Formula; Space group; Method; min. V–1NN distance [Å]; Longest V–neighbour distance in the first coordination sphere [Å]
NaLiV2Se3S; C2/m; HSE; 2.373; 2.497
V2RuIrRh8; C2/m; r²SCAN; 2.633; 2.679